DFT results

1. phi-AgIn2 [I4/mcm], Be substituting for In, 1 in 16: r2SCAN meta-GGA average bond length at the dopant site (15 nearest neighbors) 3.435 angstrom, change in average atomic volume -1.838 %
2. Nb5AlSn2 [C2/c], Zr-for-Nb substitution (Zr(Nb)) (15-fold site), 1 out of 20: r2SCAN meta-GGA average bond length at the dopant site (15 nearest neighbors) 3.162 angstrom, change in average atomic volume 0.949 %